{"compound": "CaAg", "space_group": "Cmcm", "system": "(110) single crystal, in-plane transport perpendicular to [001], fully diffuse surface scattering (p = 0)", "method": "r2SCAN + a Boltzmann size-effect model", "remark": "not checked against measurements; its bulk resistivity comes from a calculation that missed its lab check", "thin-film resistivity at 295 K (5 nm thick) [μΩ cm]": 27.4, "thin-film resistivity at 295 K (10 nm thick) [μΩ cm]": 20.7, "thin-film resistivity at 295 K (20 nm thick) [μΩ cm]": 17.1}
{"compound": "θ-CuGa2", "space_group": "P4/mmm", "system": "averaged over orientations, single crystal with fully diffuse surfaces", "method": "r2SCAN + a Boltzmann size-effect model", "remark": "not checked against measurements; its bulk resistivity comes from a calculation that missed its lab check", "thin-film resistivity at 295 K (5 nm thick) [μΩ cm]": 17.3, "thin-film resistivity at 295 K (10 nm thick) [μΩ cm]": 12.5, "thin-film resistivity at 295 K (20 nm thick) [μΩ cm]": 9.91, "thin-film resistivity at 295 K (50 nm thick) [μΩ cm]": 8.32}
{"compound": "Cu2HfIn", "space_group": "Fm-3m", "system": "averaged over orientations, single crystal with fully diffuse surfaces", "method": "r2SCAN + a Boltzmann size-effect model", "remark": "not checked against measurements; its bulk resistivity comes from a calculation that missed its lab check", "thin-film resistivity at 295 K (5 nm thick) [μΩ cm]": 25.0, "thin-film resistivity at 295 K (10 nm thick) [μΩ cm]": 18.9, "thin-film resistivity at 295 K (20 nm thick) [μΩ cm]": 15.7, "thin-film resistivity at 295 K (50 nm thick) [μΩ cm]": 13.9}
{"compound": "L11 PtCu", "space_group": "R-3m", "system": "(0001) top surface, current along [11-20], single crystal with fully diffuse surfaces", "method": "r2SCAN + a Boltzmann size-effect model", "remark": "not checked against measurements; its bulk resistivity comes from a calculation that missed its lab check", "thin-film resistivity at 295 K (5 nm thick) [μΩ cm]": 4.88, "thin-film resistivity at 295 K (10 nm thick) [μΩ cm]": 4.10, "thin-film resistivity at 295 K (20 nm thick) [μΩ cm]": 3.62}
{"compound": "SrAg5", "space_group": "P6/mmm", "system": "single-crystalline, specularity parameter p = 0, average over crystal orientations", "method": "PBEsol + a Boltzmann size-effect model", "remark": "not checked against measurements; its bulk resistivity comes from a calculation that missed its lab check", "thin-film resistivity at 295 K (5 nm thick) [μΩ cm]": 19.1, "thin-film resistivity at 295 K (10 nm thick) [μΩ cm]": 13.5, "thin-film resistivity at 295 K (20 nm thick) [μΩ cm]": 10.4, "thin-film resistivity at 295 K (50 nm thick) [μΩ cm]": 8.43}
{"compound": "fcc Ag", "system": "single-crystalline, (110) top surface, I ∥ [1-10], specularity parameter p = 0 at all surfaces", "method": "r2SCAN + a Boltzmann size-effect model", "thin-film resistivity at 295 K (5 nm thick) [μΩ cm]": 10.0, "thin-film resistivity at 295 K (10 nm thick) [μΩ cm]": 6.20, "thin-film resistivity at 295 K (20 nm thick) [μΩ cm]": 4.06}
{"compound": "Heusler Pd2ScAl", "space_group": "Fm-3m", "system": "(110) top surface, current along [1-10], single crystal with fully diffuse surfaces", "method": "r2SCAN + a Boltzmann size-effect model", "remark": "not checked against measurements; its bulk resistivity comes from a calculation that missed its lab check; the lattice has imaginary phonons at 295 K in one or more functionals", "thin-film resistivity at 295 K (5 nm thick) [μΩ cm]": 38.1, "thin-film resistivity at 295 K (10 nm thick) [μΩ cm]": 29.0, "thin-film resistivity at 295 K (20 nm thick) [μΩ cm]": 24.7}
{"compound": "Mo2CoB2", "space_group": "Immm", "system": "single-crystalline, (111) top surface, I ∥ [1-10], specularity parameter p = 0 at all surfaces", "method": "r2SCAN + a Boltzmann size-effect model", "remark": "not checked against measurements; its bulk resistivity comes from a calculation that missed its lab check", "thin-film resistivity at 295 K (5 nm thick) [μΩ cm]": 25.6, "thin-film resistivity at 295 K (10 nm thick) [μΩ cm]": 21.4, "thin-film resistivity at 295 K (20 nm thick) [μΩ cm]": 19.2}
{"compound": "L12 Al3Lu", "system": "(110) single crystal, in-plane transport perpendicular to [001], fully diffuse surface scattering (p = 0)", "method": "r2SCAN + a Boltzmann size-effect model", "remark": "not checked against measurements; its bulk resistivity comes from a calculation that missed its lab check", "thin-film resistivity at 295 K (5 nm thick) [μΩ cm]": 16.8, "thin-film resistivity at 295 K (10 nm thick) [μΩ cm]": 12.1, "thin-film resistivity at 295 K (20 nm thick) [μΩ cm]": 9.44}
{"compound": "Ca2MgPt2", "space_group": "Immm", "system": "single-crystalline, specularity parameter p = 0, average over crystal orientations", "method": "PBEsol + a Boltzmann size-effect model", "remark": "not checked against measurements; its bulk resistivity comes from a calculation that missed its lab check", "thin-film resistivity at 295 K (5 nm thick) [μΩ cm]": 23.9, "thin-film resistivity at 295 K (10 nm thick) [μΩ cm]": 17.0, "thin-film resistivity at 295 K (20 nm thick) [μΩ cm]": 13.1, "thin-film resistivity at 295 K (50 nm thick) [μΩ cm]": 10.7}
{"compound": "delta-Ni2Al3", "space_group": "P-3m1", "system": "single-crystalline, (11-20) top surface, I ∥ [0001], specularity parameter p = 0 at all surfaces", "method": "r2SCAN + a Boltzmann size-effect model", "remark": "not checked against measurements; its bulk resistivity comes from a calculation that missed its lab check", "thin-film resistivity at 295 K (5 nm thick) [μΩ cm]": 16.8, "thin-film resistivity at 295 K (10 nm thick) [μΩ cm]": 12.6, "thin-film resistivity at 295 K (20 nm thick) [μΩ cm]": 9.93}
{"compound": "fluorite-type PtGa2", "system": "single-crystalline, specularity parameter p = 0, average over crystal orientations", "method": "RPBE + a Boltzmann size-effect model", "remark": "not checked against measurements; its bulk resistivity comes from a calculation that missed its lab check", "thin-film resistivity at 295 K (5 nm thick) [μΩ cm]": 21.8, "thin-film resistivity at 295 K (10 nm thick) [μΩ cm]": 17.7, "thin-film resistivity at 295 K (20 nm thick) [μΩ cm]": 15.6, "thin-film resistivity at 295 K (50 nm thick) [μΩ cm]": 14.4}